Sb as a dilute alloying solute in TaN (P-62m) was studied in r2SCAN meta-GGA (remark: it replaces Ta; with a chemical potential of -1.69 eV for the replaced atom), where its heat of solution from its element equals 3.12 eV. Within r2SCAN+rVV10, a dilute Al solute in 2H-NbSe2 (P63/mmc) (remark: it replaces Nb; with a chemical potential of -2.67 eV for the replaced atom) is found to have a heat of solution from its element of -0.44 eV. Within r2SCAN+rVV10, Ge as a dilute alloying solute in HfTe<sub>3</sub> (P2<sub>1</sub>/m) (remark: it replaces Hf; with a chemical potential of -2.89 eV for the replaced atom) is found to have a heat of solution from its element of 1.19 eV. A dilute B solute on Si's site in Cr5Si3 (I4/mcm) was studied in r2SCAN meta-GGA (remark: with a chemical potential of -0.35 eV for the replaced atom), where its heat of solution from its element equals -0.23 eV. Within r2SCAN+rVV10, a dilute P solute in Cu2ZnGeTe4 (I-42m) (remark: it replaces Te; with a chemical potential of -0.14 eV for the replaced atom) is found to have a heat of solution from its element of 0.22 eV. A dilute In solute in WC-type MoN (P-6m2) was studied in r2SCAN meta-GGA (remark: it replaces Mo; with a chemical potential of 0.0 eV for the replaced atom), where its heat of solution from its element equals 2.31 eV. Within r2SCAN meta-GGA, a dilute Mn solute in TiS (P-6m2) (remark: it replaces Ti; with a chemical potential of -1.56 eV for the replaced atom) is found to have a heat of solution from its element of 0.50 eV. Within r2SCAN meta-GGA, Al as a dilute alloying solute in Pd<sub>7</sub>Se<sub>2</sub> (P2<sub>1</sub>/c) (remark: it replaces Se; with a chemical potential of -0.8 eV for the replaced atom) is found to have a heat of solution from its element of -2.30 eV. Within r2SCAN meta-GGA, a dilute Zr-for-Nb substitution (Zr<sub>Nb</sub>) in Nb<sub>3</sub>B<sub>3</sub>C (Cmcm) (remark: with a chemical potential of -1.38 eV for the replaced atom) is found to have a heat of solution from its element of -1.98 eV. A dilute Al solute in NiPd2Te2 (Ibam) was studied in r2SCAN meta-GGA (remark: it replaces Te; with a chemical potential of -0.4 eV for the replaced atom), where its heat of solution from its element equals -1.02 eV. Ta as a dilute alloying solute in SrRuO<sub>3</sub> (Pnma) was studied in r2SCAN meta-GGA (remark: it replaces Ru; with a chemical potential of -1.27 eV for the replaced atom), where its heat of solution from its element equals -8.41 eV. Sb as a dilute alloying solute in 2H-TaS<sub>2</sub> was studied in r2SCAN+rVV10 (remark: it replaces Ta; with a chemical potential of -3.16 eV for the replaced atom), where its heat of solution from its element equals 1.04 eV. A dilute As solute in Nb3Cr3N (Fd-3m) was studied in r2SCAN meta-GGA (remark: it replaces Cr; with a chemical potential of 0.0 eV for the replaced atom), where its heat of solution from its element equals -1.68 eV. Within r2SCAN meta-GGA, Si as a dilute alloying solute in TbAgPb (P6<sub>3</sub>mc) (remark: it replaces Pb; with a chemical potential of -0.69 eV for the replaced atom) is found to have a heat of solution from its element of -0.67 eV. A dilute Sb solute in antiperovskite Mn3CuN (Pm-3m) was studied in r2SCAN meta-GGA (remark: it replaces Cu; with a chemical potential of 0.0 eV for the replaced atom), where its heat of solution from its element equals 0.27 eV. Ta as a dilute alloying solute in Ni<sub>3</sub>In (P6<sub>3</sub>/mmc) was studied in r2SCAN meta-GGA (remark: it replaces In; with a chemical potential of -0.44 eV for the replaced atom), where its heat of solution from its element equals -1.52 eV.